Simulation summary

At the PBEsol level, CuAgGa₂Se₂Te₂ (P1, No. 1) shows a formation energy of -0.32 eV/atom.

At the PBEsol level, NbV5In2 (I4/mmm) shows a volume of 15.5 Å³/atom.

According to r2SCAN, LiZrPdIn (F-43m, No. 216) has a hole mass (harmonic mean over directions) of 0.612 m_e.

At the HSE06 level, MnCoNiCd (F-43m, No. 216) shows a volume of 14.6 Å³/atom.

According to r2SCAN, HfZr2Zn3Al6 (C2/m) has a density of states within about 0.4 eV of the Fermi level of 0.250 states/eV per atom, a highest zone-centre vibration of the computed cell of 353.2 cm⁻¹ and an energy of mixing from HfZnAl2 and ZrZnAl2 in the P4/mmm structure of 0.114 meV/atom.

According to HSE06+D3, ruthenium tetraoxide (C2/c, No. 15) (remark: without LO-TO splitting) has a highest zone-center phonon of 1036 cm-1.

At the MS0 level, PdAu₂Zn₂ (R-3m, No. 166) (at 3 GPa) shows a volume of 14.7 Å³/atom.

According to r²SCAN+SOC, SrGaSi (Pmmm) has a density of states within about 0.2 eV of the Fermi level of 0.334 states/eV per atom.

According to PET-OMAD-S (machine-learned potential), Co₂NiCu₃Sn₆ (R-3, No. 148) (at 4 GPa) has a volume of 16.7 Å³/atom.

According to vdW-DF-cx, disilicon carbide (I-4m2, No. 119) has a theoretical band gap of 0.00 eV.

According to PBEsol, MgScCu₄ (F-43m, No. 216) (on the lattice of MgYCu4) has a resistivity at 300 K of 15.6 μΩ cm.

At the r2SCAN level, cubic BaF2 (Fm-3m) (-0.8% biaxial strain in the (110) plane) shows an energy relative to the unstrained cell of 1.115 meV/atom and a mean in-plane stress, positive in tension of -0.818 GPa.

At the PBEsol level, CsMg₄PAs₂ (P4/mmm, No. 123) (+1% biaxial strain in the (100) plane) shows a volume of 26.1 Å³/atom.

At the HSE06 level, CaInFeF₆ (P3m1, No. 156) shows a density of 3.962 g/cm³, a mean distance to the nearest neighbour of 2.037 Å, a lattice constant a of 5.772 Å and a lattice constant c of 4.717 Å.

According to r2SCAN, VMoF₆ (R-3, No. 148) (+0.75% uniaxial strain along [11-20]) has a lowest optical phonon at the zone centre (negative if imaginary) of 125.7 cm⁻¹.

According to MS-PBEl, K₂NaZnF₆ (I4/m, No. 87) has a theoretical band gap of 0.00 eV.